Computed values

Q: What does PBEsol give for TiSiO4 (space group I-4) (remark: doubtful)?
A: The mean distance from the Ti site to its 4 nearest neighbours is 1.797 Å.

Task: estimate the PBEsol result for TiSi3O8 (space group C2).
Answer: mean distance from the Ti site to its 4 nearest neighbours 1.800 Å

Task: estimate the PBEsol result for TiHfO4 (space group P-4m2) (at the lattice parameters of HfZrO4).
Answer: mean distance from the Ti site to its 4 nearest neighbours 1.978 Å

Task: estimate the r2SCAN result for Ti2GeO6 (space group C2).
Answer: mean distance from the Ti site to its 4 nearest neighbours 1.815 Å

Q: What does PBE give for GeTiO4 (space group P21)?
A: The mean distance from the Ti site to its 4 nearest neighbours is 1.813 Å.